Computed values

## trigonal TaPbPCl in P3m1, isolated sheet, 3-layer
LDA results
DOS near E_F (about ±0.2 eV): 0.354 states/eV per atom

## TiGeSi in C2/c, (100) surface, 8.5 Å film
r2SCAN results
DOS near E_F (about ±0.2 eV): 0.413 states/eV per atom

## NiCu2Al3, (10-10) thin film, t_film ≈ 7 Å, surface ∥ parent {211}_cubic, outermost Al → Co
PBEsol results
DOS near E_F (about ±0.2 eV): 0.826 states/eV per atom
spin polarisation of the electronic states near the Fermi level: -35.31 %
largest atomic spin magnetic moment: 0.999 μB

## CoNiGe2 in Pmn21, (010) surface, 21.3 Å film
LDA results
DOS near E_F (about ±0.2 eV): 0.630 states/eV per atom

## cubic IrSn2 in Fm-3m
r2SCAN results
DOS near E_F (about ±0.2 eV): 0.397 states/eV per atom
mean carrier speed at the Fermi energy: 8.204 10⁵ m/s

## trigonal PtSeTe(11-20) surface in P3m1, film thickness 9.8 Å
PBE results
DOS near E_F (about ±0.2 eV): 0.311 states/eV per atom

## tetragonal Sr-122 (SrFe2As2) in I4/mmm, (100) facet, film thickness 6.0 Å
r2SCAN results
DOS near E_F (about ±0.2 eV): 0.408 states/eV per atom
spin polarisation of the electronic states near the Fermi level: 18.24 %
largest atomic spin magnetic moment: 2.839 μB

## WReB in Fmmm, (110) surface, 4.0 Å film
PBE results
DOS near E_F (about ±0.2 eV): 0.562 states/eV per atom

## monoclinic NiCu(110) surface in C2/m, film thickness 4.7 Å
r2SCAN results
DOS near E_F (about ±0.2 eV): 0.809 states/eV per atom
spin polarisation of the electronic states near the Fermi level: -52.74 %
largest atomic spin magnetic moment: 0.751 μB

## rhombohedral niobium diselenide (NbSe2) in R-3m, isolated sheet, 3-layer
PBE+D3(BJ) results
DOS near E_F (about ±0.2 eV): 0.591 states/eV per atom

## tetragonal indium (In) in I4/mmm, (001) facet, film thickness 6.8 Å
PBEsol results
DOS near E_F (about ±0.2 eV): 0.546 states/eV per atom

## Hf3Si2 in P4/mbm
LDA results
DOS near E_F (about ±0.2 eV): 0.731 states/eV per atom

## tetragonal CuSnO2 in P4mm
PBE+D3 results
DOS near E_F (about ±0.2 eV): 0.474 states/eV per atom
mean carrier speed at the Fermi energy: 3.123 10⁵ m/s

## MoSi2-type Hf2Cu(001) surface, film thickness 11.2 Å
r2SCAN results
DOS near E_F (about ±0.2 eV): 1.722 states/eV per atom

## tetragonal Hf4N3(100) surface in I4/mmm, film thickness 6.8 Å
PBEsol results
DOS near E_F (about ±0.2 eV): 0.508 states/eV per atom

## platinum monogermanide (PtGe), (010) thin film, slab thickness of about 7 Å
r2SCAN results
DOS near E_F (about ±0.2 eV): 0.416 states/eV per atom

## tetragonal HfNi2Si2(100) surface in I4/mmm, film thickness 5.6 Å
PBE results
DOS near E_F (about ±0.2 eV): 0.763 states/eV per atom

## L12 ScPd3 in Pm-3m
PBE results
DOS near E_F (about ±0.2 eV): 0.668 states/eV per atom
mean carrier speed at the Fermi energy: 3.682 10⁵ m/s

## δ-Al3Ni2(0001) surface in P-3m1, film thickness 14.7 Å
PBE results
DOS near E_F (about ±0.2 eV): 0.267 states/eV per atom

## hexagonal zirconium nitride (ZrN) in P63/mmc
PBEsol results
DOS near E_F (about ±0.2 eV): 0.263 states/eV per atom
mean carrier speed at the Fermi energy: 4.719 10⁵ m/s

## monoclinic ordered YCI0.5Br0.5 in Cm, isolated sheet, 1 layer thick
LDA results
DOS near E_F (about ±0.2 eV): 0.295 states/eV per atom

## tetragonal YCuAs2(100) surface in P4/nmm, film thickness 3.9 Å
r2SCAN results
DOS near E_F (about ±0.2 eV): 0.242 states/eV per atom

## tetragonal TiZrCN(110) surface in P4/mmm, film thickness 11.2 Å
LDA results
DOS near E_F (about ±0.2 eV): 0.364 states/eV per atom

## GeSb2Te4 in R-3m, (10-11) surface, 3.7 Å film
PBEsol results
DOS near E_F (about ±0.2 eV): 0.527 states/eV per atom